Compound & Space group & Case & Functional & Remark & Result \\
\hline
Ir(111)-(2×2) with 0.25 ML of O in fcc sites & - & C atom (in C4H11NSi; bonded to 3 H and C; one of 2 alike) of reacted SiH3(NEt2) (split into C4H11NSi (on Ir and O), OH (with O from the slab, with no bond to the surface) and H (on Ir)), coverage 0.98 per nm² & RPBE ΔSCF on r²SCAN+rVV10 geometries & its lab check passed, but had no case like this; other products may be lower; the hole is probably overscreened in this small cell & binding energy of the C 1s photoemission line (zero at the Fermi level, calibrated using one measured line) 284.70 eV \\
the reaction vtms* → Si(CH3)2(CHCH2)* + CH3* on Al/Cu-terminated θ-CuAl2(101) & - & vtms: vinyltrimethylsilane, SiC5H12 & rev-vdW-DF2 & not checked against measurements & reaction energy for separately adsorbed reactants and products 0.20 eV \\
rock salt-type GaN:Li,Ti (2.08% Li, 4.17% Ti, relative to all cations) & - & stress-free, one quasi-random Ga45Ti2LiN48 cell & r²SCAN+rVV10 & - & Bader charge of Ga (average) 1.76 e; Bader charge of Li (average) 0.89 e; Bader charge of Ti (average) 2.11 e; Bader charge of N (average) -1.76 e \\
beta-trisilicon tetranitride & - & P–Ti defect pair (P(Si)–Ti(Si)), charge 0, spin 1/2, about C1 symmetry, nucleus: Si with 4 N at 1.68 to 1.74 Å, 3.13 Å from the atom with the most spin & PBEsol on HSE06 geometries & the isotropic part lacks core polarization & isotropic hyperfine interaction with the ²⁹Si nucleus -16.4 MHz; anisotropic ²⁹Si hyperfine constant b (A∥ = a + 2b) -1.22 MHz \\
hydroxylated monoclinic HfO2(-111), with 2.3 terminal OH, 2.3 bridging OH and 2.3 H2O per nm² & - & O atom (bonded to C, and to Hf of the surface) of intact adsorbed HCOOH, coverage 0.76 per nm² & r²SCAN ΔSCF on r²SCAN+rVV10 geometries & its lab check passed, but had no case like this; at best metastable, as a reacted form is lower & O 1s binding energy (referenced to the vacuum level of the adsorbate-free surface, calibrated to one measured line) 537.40 eV; O 1s BE shift from the substrate signal 2.66 eV; O 1s initial-state shift vs. the substrate line 1.37 eV; screening component of the substrate-referenced oxygen 1s binding-energy shift 1.29 eV \\
gas-phase ion-pair formation e⁻ + Cu(OH)(iPr-amd) → Cu(iPr-amd)⁺ + OH⁻ + e⁻ & - & iPr-amd: N,N'-diisopropylacetamidinato & B2GP-PLYP-D3(BJ)//ωB97X-D3(BJ) & not checked against measurements & thermochemical reaction threshold ΔE(0 K) 7.67 eV \\
rutile SnO2 & P42/mnm & Ag on Sn's site, net spin 2 μB at charge -1 and 1 μB at charge -2 & r2SCAN & one charge would lose its carrier to a band; such energies were too low in their lab check & vertical photoionization energy for electron emission from charge state -2 0.31 eV; vertical PL energy, valence band hole captured by the defect at q = -2 1.47 eV \\
wurtzite AlN & P63mc & C on N's site next to Sc on Al's site, charge 0, spin 1/2, about C3v symmetry, nucleus: Sc with 3 N at 2.04 to 2.05 Å and 1 C at 2.12 Å, part of the defect, 2.12 Å from the atom with the most spin & DD-PBE0 on HSE06 geometries & - & N↑ − N↓ in the atom's Voronoi cell 0.136 electrons \\
a-GaZnO (Ga:Zn = 2:1) & - & O atom (bonded to 2 Ga and 1 Zn; 2.84 Å from the defect) at an O vacancy with two H 3.4 and 5.8 Å away (charge +2; as one H on metal and a hydroxyl; the missing O was bonded to 2 Ga and 1 Zn; the metals nearest to the vacant site are Ga at 1.7 Å, Ga at 2.0 Å, Zn at 2.2 Å, Ga at 3.3 Å and Zn at 3.4 Å) & r2SCAN & such values missed their lab check; a learned potential made the glass; includes a lasting rearrangement of the glass & C_Q (e²qQ/h) of ¹⁷O 5.90 MHz; quadrupolar asymmetry parameter η_Q 0.50 \\
TiN(100) surface, no adsorbates or surface termination groups & - & reaction AlMe2Cl → AlMeCl* + Me* (dissociative adsorption), 1.16 nm² cell & r²SCAN+rVV10 & its electronic state is in doubt & d(Al–C) at the TS (bond cleaved) 3.23 angstrom; lower bound on the TS imaginary frequency 132 cm^-1 \\
amorphous In-Ga oxide (In:Ga = 1:5) & - & O atom (bonded to 2 In and 2 Ga at 1.83 to 2.27 Å), defect-free, quenched sample 5 & r²SCAN with semicore states & such values missed their lab check; a learned potential made the glass & C_Q (e²qQ/h) of ¹⁷O -2.90 MHz \\
trigonal divanadium nitride & P-31m & Snᵢ migration & RPBE on r²SCAN geometries & not checked against measurements & migration barrier within the (001) plane 2.18 eV; upper bound on the 3D migration barrier 3.07 eV; formation energy of the highest transition state for Sn migration, referenced to bulk Sn 9.33 eV \\
3C-carborundum & F-43m & Zn atom occupying a Si lattice site (Zn(Si)), 3C polytype, charge +1, spin 3/2, about Td symmetry, nucleus: Si with 4 C at 1.88 to 1.89 Å, 3.46 Å from the atom with the most spin, mean of 12 alike & HSE06 & the isotropic part lacks core polarization & weakest principal silicon-29 hyperfine coupling 1.40 MHz; ²⁹Si A-tensor principal component of second-largest magnitude 1.64 MHz; largest-magnitude principal component of A(²⁹Si) 1.74 MHz \\
single Bi adatom at a type-A step edge (square microfacet) of Au(111) & - & - & RPBE & the same calculation in r2SCAN+rVV10 missed its lab check on metal adatoms & ΔE_ads at the bottom of the step, from the free atom (negative for exothermic adsorption) -2.880 eV \\
CH₂CCHCHCHCCH on the (100) surface of rhodium & - & - & r²SCAN+rVV10//rev-vdW-DF2 & the same calculation in rev-vdW-DF2 missed its lab check & adsorption energy (negative values indicate binding) -7.34 eV; formation energy with CH₄(g) and H₂(g) as reference states 5.59 eV \\
α-Al2O3 & R-3c & Ir on Al's site, charge -1, spin 1/2, about C1 symmetry, nucleus: Al with 6 O at 1.82 to 2.03 Å, 2.75 Å from the atom with the most spin & HSE06 & the isotropic part lacks core polarization & principal ²⁷Al hyperfine coupling of smallest magnitude -4.13 MHz; intermediate-magnitude principal value of the ²⁷Al hyperfine tensor -6.21 MHz; largest-magnitude principal value of the ²⁷Al hyperfine tensor -6.52 MHz \\
wurtzite Al0.75Sc0.25N with Zn on 4.17% of the cation sites and Zr on 4.17% of the cation sites & - & stress-free, one quasi-random Al32Sc12Zr2Zn2N48 cell, uniform polarization reversal through the layered hexagonal structure & HSE06 on r²SCAN+rVV10 geometries & - & calculated electronic band gap (at the transition state) 2.98 eV \\
substitutional Gd on the Hf site at the 90° head-to-tail (011) domain wall of orthorhombic Pca2_1 Hf₀.₅Zr₀.₅O₂ & - & a twin that exchanges b and c, by the operation (a,c,b), cations ordered in planes that alternate along a, charge -1, defect at (0, 0, 0) of the non-polar parent's cell, one defect per 75 Å² of wall, wall moving with oxygen staying in its cation tetrahedron & r²SCAN+rVV10 & not checked against measurements & barrier to domain-wall motion in the defect-free reference, same wall area 0.067 eV \\
amorphous In-Ga-Zn oxide (In:Ga:Zn = 2:3:1) & - & Ga atom (with a share of the trapped electrons; neighbours O at 1.89, 1.91 and 2.04 Å; nearest metal Zn at 2.62 Å; 1.51 Å from the defect) at an O vacancy (charge 0; the missing O was bonded to 2 Ga and 1 Zn; nearest metals Ga at 1.5 Å, Zn at 1.8 Å, In at 2.5 Å, Ga at 3.0 Å and Zn at 3.2 Å) & r2SCAN & such values missed their lab check; a learned potential made the glass; the sign means little, as η is near 1 & ⁷¹Ga NMR quadrupolar coupling parameter C_Q -24.6 MHz; quadrupolar asymmetry parameter η_Q 0.94 \\
wurtzite gallium(III) nitride & - & F–Zn defect pair (F(N)–Zn(Ga)), charge 0, spin 1/2, about C1 symmetry, nucleus: N with 4 Ga at 1.94 to 1.96 Å, 1.96 Å from the atom with the most spin, the higher in isotropic coupling's size of 2 such & HSE06 & this charge is never the stable one & principal component of A(¹⁴N) with the smallest absolute value 26.5 MHz; principal component of A(¹⁴N) with the second-largest magnitude 26.6 MHz; A(¹⁴N) principal value (largest in magnitude) 35.0 MHz; core polarisation term of the ¹⁴N isotropic HFCC -2.29 MHz \\
interstitial hydrogen near the interface between amorphous Al₂O₃ and monolayer WSe₂ & - & 0.4 Å into the monolayer WSe2 from interface 2, bonded to 1 O at charge +1, bonded to 2 Al at charge -1, Fermi level at the VBM of monolayer WSe2, against H2 molecules & r²SCAN+rVV10 & one site in one model; its depth differs with its charge; not checked against measurements & defect formation energy E_f for q = +1 -0.31 eV; defect formation energy E_f for q = -1 1.71 eV \\
gas-phase formation of Al(CH₃CH₂O)Cl₂ and HCl from AlCl₃ and CH₃CH₂OH by protonolysis & - & - & collision-limit rate theory on PW6B95-D3(BJ)//ωB97X-D3(BJ) & the same calculation in ωB97M-V missed its lab check on rates; no saddle was found, and the real rate may be far lower; the pair may be trapped as a complex & common logarithm of an upper bound on the second-order rate coefficient in cm³ molecule⁻¹ s⁻¹ at 100 °C in the infinite-pressure limit -11.8; common logarithm of an upper bound on the second-order rate coefficient in cm³ molecule⁻¹ s⁻¹ at 200 °C in the infinite-pressure limit -11.4; common logarithm of an upper bound on the second-order rate coefficient in cm³ molecule⁻¹ s⁻¹ at 300 °C in the infinite-pressure limit -11.2; common logarithm of an upper bound on the second-order rate coefficient in cm³ molecule⁻¹ s⁻¹ at 400 °C in the infinite-pressure limit -11.0 \\
amorphous oxide with a metal composition of In:Ga:Zn = 1:1:2 & - & O vacancy (charge +1) & r2SCAN & not checked against measurements; a learned potential made the glass; such forms are almost never the stable ones; some sites may ionize in a larger cell; some sites aren't minima in HSE06 & square root of the second central moment of the full In, Ga and H EPR hyperfine pattern (mean over 37 sites) 167.1 mT; minimum standard deviation of the full EPR spectrum due to In, Ga and H hyperfine coupling among 37 sites 17.0 mT; standard deviation σ of the entire electron paramagnetic resonance spectrum due to indium, gallium and hydrogen hyperfine splittings, largest of 37 sites 521.9 mT; site-to-site variability (1σ) of the overall EPR envelope width, taken as a standard deviation, from In, Ga and H hyperfine structure (37 sites) 148.5 mT \\
Ag3Sn & Pmmn & D0a structure, axes b < c < a, in tension along [001], other stresses relaxed & PBEsol & past the first instability in r2SCAN & tensile stress (true) at 17.5% extension 5.60 GPa; tensile stress (true) at 18.6% extension 5.64 GPa; tensile stress (true) at 20% extension 5.61 GPa; tensile stress (true) at 22.5% extension 5.51 GPa; tensile stress (true) at 25% extension 5.51 GPa; tensile stress (true) at 27.5% extension 5.49 GPa \\